Simulation summary

When interstitial Cl in amorphous In-Ga-Zn oxide (In:Ga:Zn = 1:2:1) (at a site where it rests at charge -1 as a chloride ion, with Cl bonded to Zn at 2.27 Å, Zn at 2.57 Å, Fermi level at the conduction band minimum, against ½Cl2) is calculated with HSE06 hybrid DFT (remark: a learned potential made the glass; not checked against measurements; one site in one model), the energy of formation for charge state -1 is -0.62 eV. When wurtzite BeO alloyed with Zn at 4.17% of the cation sites (stress-free, one quasi-random Be46Zn2O48 cell, uniform polarization reversal through the layered hexagonal structure) is calculated with HSE06 on r2SCAN+rVV10 geometries, the calculated band-gap energy (at the transition state) is 7.4 eV. We ran RPBE ΔSCF on r2SCAN+rVV10 geometries on an N atom (bonded to 3 F, and to W of the surface) of intact adsorbed NF3 on bare W(110) (coverage 0.88 per nm²) (remark: its lab check passed, but had no case like this; at best metastable, as a reacted form is lower) and found that its N 1s core-level binding energy relative to EF (calibrated against one experimental peak) is 404.63 eV. When the second reaction intermediate (IM2) in the aqueous-phase Ta–O scission of the Ta2O5 model cluster TaO(OH)2-OTaO(OH)2 by H3PO4 (6 further explicit waters, etchant at 1 mol/L, a path on which the metal first binds the new group; at this point: with the bond whole and a new group other than water on the metal) is calculated with ωB97M-V/SMD//B3LYP-D4, the Wiberg index of the scissile Ta–O bond to the leaving group is 0.48, the intrinsic atomic orbital (IAO) charge on the Ta center is 2.00 e and the leaving O atom charge (IAO) is -0.80 e.